Calculated properties

Compound; Method; Remark; Result
cubic AlP (110) deposited on wurtz-stannite AgCd2GaS4 (100); r2SCAN+rVV10 with HSE06 band edges; -; "valence offset (film less substrate) 0.07 eV; conduction offset (film less substrate) 0.11 eV"
emplectite BiCuS2 (001) deposited on rock-salt MgO (100); r2SCAN+rVV10 with HSE06 band edges; -; "valence offset (film less substrate) 0.59 eV; conduction offset (film less substrate) -4.90 eV"
tetragonal Ag2BaGeS4 (001) deposited on monoclinic ZrO2 (11-1); r2SCAN+rVV10 with HSE06 band edges; -; "valence offset (film less substrate) 2.39 eV; conduction offset (film less substrate) -1.19 eV"
F-43m BP(110) on Pnma GdScO3(100); r2SCAN+rVV10 with HSE06 band edges; 4f levels left out; "valence offset (film less substrate) 3.09 eV; conduction offset (film less substrate) -1.24 eV"
rhombohedral Ge4As2Te7 (0001) deposited on rhombohedral AlF3 (01-12); r2SCAN+rVV10 with HSE06 band edges; -; valence offset (film less substrate) 8.90 eV
cubic La2Hf2O7 (110) deposited on rhombohedral BiAlO3 (11-20); r2SCAN+rVV10 with HSE06 band edges; -; valence offset (film less substrate) 0.01 eV
cubic Ar (110) deposited on cubic CdTe (110); r2SCAN+rVV10 with HSE06 band edges; -; "valence offset (film less substrate) -5.69 eV; conduction offset (film less substrate) 3.43 eV"
F-43m GaN(110) on C2/c Ta2O5(110); r2SCAN+rVV10 with HSE06 band edges; -; "valence offset (film less substrate) 1.30 eV; conduction offset (film less substrate) -0.39 eV"
tetragonal AgGaS2 (103) deposited on tetragonal AgGaSe2 (103); r2SCAN+rVV10; not checked against measurements; "valence offset (film less substrate) -0.35 eV; conduction offset (film less substrate) 0.41 eV"
rhombohedral NaRhO2 (0001) deposited on tetragonal Sr3SiO5 (110); r2SCAN+rVV10 with HSE06 band edges; -; "valence offset (film less substrate) 0.90 eV; conduction offset (film less substrate) -1.47 eV"
tetragonal ZnSiAs2 (110) deposited on chalcopyrite MgGeP2 (110); r2SCAN+rVV10 with HSE06 band edges; not checked against measurements; "valence offset (film less substrate) 0.72 eV; conduction offset (film less substrate) 0.33 eV"
tetragonal AlInP2 (100) [zincblende (110)] deposited on pyrite-type RuSe2 (100); r2SCAN+rVV10 with HSE06 band edges; -; "valence offset (film less substrate) 0.18 eV; conduction offset (film less substrate) 1.14 eV"
zircon-type ZrSiO4 (100) deposited on zinc-blende ZnTe (110); r2SCAN+rVV10 with HSE06 band edges; -; "valence offset (film less substrate) -3.84 eV; conduction offset (film less substrate) 0.62 eV"
hexagonal MnTe (11-20) deposited on hexagonal CdSe (10-10); r2SCAN+rVV10 with HSE06 band edges; -; "valence offset (film less substrate) 1.24 eV; conduction offset (film less substrate) 0.85 eV"
tetragonal ZnGeP2 (100) deposited on orthorhombic BaI2 (100); r2SCAN+rVV10 with HSE06 band edges; -; "valence offset (film less substrate) 1.55 eV; conduction offset (film less substrate) -0.48 eV"
cubic AgBr (100) deposited on tetragonal AgAlS2 (101); r2SCAN+rVV10 with HSE06 band edges; -; "valence offset (film less substrate) -0.12 eV; conduction offset (film less substrate) -1.36 eV"